First-principles data

| Compound | Case | Functional | Remark | log10 of the equilibrium fractional coverage of the molecular (non-dissociated) precursor state at 250 °C, ignoring its reactions |
|---|---|---|---|---|
| amorphous SiO₂ with 4.1 OH per 100 Å² of surface | octylphosphonic acid adsorbed, 2.90 nm² cell, gas at 10 Pa | transition-state theory on rev-vdW-DF2//r²SCAN+rVV10 | not checked against measurements; one patch of a glass that a learned potential made; the slab has a lower form | -1.6 |